DFT results

SrSc2NbO6 (R32), at 3 GPa by r2SCAN+SOC -> volume 12.4 Å³/atom
InGa3P4 (R3m), +2.4% biaxial strain in the (11-20) plane, other dimensions held by PBEsol -> mean nearest-neighbour distance 2.413 Å, shortest P–X distance (X in the first shell) 2.388 Å, longest P–neighbour distance in the first coordination sphere 2.591 Å
lanthanum yttrium niobium oxide (LaYNb$_2$O$_8$) (C2) by PBE -> volume 13.5 Å³/atom
CsLaAl2Ge2 (Pmm2), +1.2% biaxial strain in the (001) plane by PBE -> longest Al–neighbour distance in the first coordination sphere 2.738 Å, perpendicular strain ε$_⊥$ along the (001) normal -0.762 %
D023 HfAl3 (I4/mmm), +2.25% biaxial strain in the (100) plane, other dimensions held by PBE -> D(E) averaged from about 0.2 eV below to about 0.2 eV above E$_F$ 0.292 states/eV per atom, strain energy per atom 13.15 meV/atom, mean in-plane stress (negative in compression) 5.189 GPa
LaTiO$_2$S (P4/mmm), at 8 GPa by AM05 -> D(E) averaged from about 0.2 eV below to about 0.2 eV above E$_F$ 0.348 states/eV per atom
barium strontium titanium oxide (BaSr$_2$Ti$_3$O$_9$) (Cmmm) by SevenNet-0 (machine-learned potential) -> heat of formation -3.16 eV atom⁻¹
barium calcium vanadium oxide (BaCaVO$_4$) (I4mm), -1.5% biaxial strain in the (100) plane by PBEsol (remark: doubtful: the k-mesh, or the interpolation on it, may be too coarse) -> D(E) averaged from about 0.2 eV below to about 0.2 eV above E$_F$ 0.363 states/eV per atom
intermetallic CoAgAl$_2$ (P4/mmm) by MACE-MPA-0 (machine-learned potential) -> volume 13.8 Å³/atom
BaSrMgReO6 (F-43m), +0.75% uniaxial strain along [001] by PW91 -> D(E) averaged from about 0.2 eV below to about 0.2 eV above E$_F$ 0.391 states/eV per atom, spin polarization near the Fermi level 77.75 %, highest spin moment of any atom 0.659 μ_B
Sr2ZrRuO6 (C2/m) by PBE -> cell length a 9.898 Å, b-axis length 5.719 Å, cell parameter along the c axis 5.760 Å, mass density 5.792 g cm⁻³, mean nearest-neighbour distance 2.125 Å, conventional unit cell angle β 125.4 degrees
gold bismuth zirconium oxide (AuBiZr$_2$O$_6$) (P4/mmm), at 1.5 GPa by PBEsol -> change in cell volume -0.876 %